Calculated properties

Task: estimate the PBE result for a (11-20) slab of NiFe [No. 166] (film thickness 6.2 Å).
Answer: density of states within about 0.2 eV of the Fermi level 1.019 states/eV per atom, spin polarisation near the Fermi level -66.54 % and largest spin moment on one atom 3.083 μB

Q: What does LDA give for a (11-20) slab of 9R-zinc(II) sulfide (film thickness 3.8 Å)?
A: The surface energy is 0.54 J/m2.

Task: estimate the PBEsol result for MgZn3O4 [No. 8].
Answer: volume 11.9 Å³/atom

Q: What does GFN1-xTB (tight binding) give for Cl_Se (site 6 of 6) in SnPt3S2Se6 [No. 156] (doped with 4.17% chlorine) (remark: doubtful: it relaxed to a cell whose proportions differ from the given one's by over 8%)?
A: The density of states within about 0.4 eV of the Fermi level is 0.422 states/eV per atom.

Q: What does rev-vdW-DF2 give for a two-dimensional (2D) nanosheet of rhombohedral boron nitride (thickness 1 layer)?
A: The cleavage energy is 0.36 J/m2.

Task: estimate the PBE result for a (110) slab of nickel monoaluminide (~8 Å thick, outermost Al replaced by Ge).
Answer: density of states within about 0.2 eV of the Fermi level 0.556 states/eV per atom

Q: What does WC give for a (1 1 0) slab of MoGeSi [No. 107] (film thickness 6.9 Å)?
A: The work function is 4.30 eV.

Q: What does r²SCAN give for a (11-20) slab of Sn3Se2Te [No. 164] (film thickness 4.4 Å)?
A: The surface energy is 0.14 J/m2.

Task: estimate the optB88-vdW result for N_Se (site 4 of 4) in Hf2ZrS2Se4 [No. 8] (1 out of 12) (remark: doubtful: it includes the strain energy of another functional's geometry).
Answer: substitution energy 0.23 eV

Task: estimate the WC result for a (010) film of NiCu2 (about 11 Å thick, with Fe for the outermost Cu) (remark: doubtful).
Answer: net magnetic moment 0.78 μB/atom

Q: What does PBEsol give for neutral V_Pd (site 2 of 2) in Pd3Cu [No. 139] (32-atom supercell, Cu-rich conditions)?
A: The formation energy is 1.33 eV.

Experiment gives CaWO4 (I41/a) a formation enthalpy of -1645.2 kJ/mol (single crystal, 298 K).
Task: estimate the PBE result for scheelite-type calcium wolframate.
Answer: formation energy -2.64 eV/atom

Q: What does r²SCAN give for a (1 0 0) slab of Nb3MoCN2 [No. 107] (film thickness 8.7 Å)?
A: The surface energy is 1.48 J/m2.

Task: estimate the PBEsol result for a (10-10) slab of TiCrSb2 (film thickness ~14 Å).
Answer: net magnetic moment 0.62 μB/atom

Q: What does MACE-MPA-0+D3(BJ) (machine-learned potential) give for a sheet of Al4TeSeSO?
A: The formation energy is -0.92 eV/atom.

Q: What does PBEsol give for neutral Si_C (site 2 of 3) in a sheet of PbSi3C3Sn (32 atoms/cell) (remark: doubtful)?
A: The density of states within about 0.4 eV of the Fermi level is 0.177 states/eV per atom.

Q: What does HSE06+D3(BJ)-ATM give for neutral O_i in HfSiC2 [No. 36] (32-atom supercell, +1.5% in-plane biaxial strain, (10-10)-oriented in the ordered crystal's frame)?
A: The computed widest gap near the Fermi level is 1.636 eV and the computed gap between filled and empty levels is 1.636 eV.

Task: estimate the PBEsol result for the (11-20) surface of TiTaC2 [R-3m] (4.6 Å film).
Answer: mean distance to the nearest neighbour 2.129 Å, distance between the film's outermost nuclei 3.119 Å and shortest distance between two atoms 2.075 Å

Q: What does PBEsol give for Sn_In (site 3 of 3) in In3AlPAs3 [No. 156] (1 out of 12)?
A: The lattice constant a is 4.203 Å, the lattice constant c is 13.74 Å, the mean distance from the doped site to its 4 nearest neighbours is 2.614 Å and the change in volume per atom is 0.641 %.

Task: estimate the r²SCAN result for a (0001) slab of WSiGe [No. 153] (film thickness 6.7 Å).
Answer: surface energy 1.73 J/m2

Q: What does WC give for BaAgAs [No. 194]?
A: The formation energy is -0.87 eV/atom.

Task: estimate the PBEsol result for ZrVTe8 [P422].
Answer: lattice constant a 6.415 Å, lattice constant c 6.881 Å, density 6.820 g/cm³, mean distance to the nearest neighbour 2.823 Å and mean distance from Te to its 3 nearest neighbours 2.880 Å

Experimentally, SiO2 (phase not stated) has a band gap of 9.0 eV (300 K).
Q: What does HSE06@PBE give for SiO2 [I41/amd]?
A: The computed band gap is 8.17 eV.

Q: What does r²SCAN give for a (11-20) slab of Y2Sc2Si3 [No. 187] (film thickness 9.4 Å)?
A: The density of states within about 0.2 eV of the Fermi level is 0.708 states/eV per atom.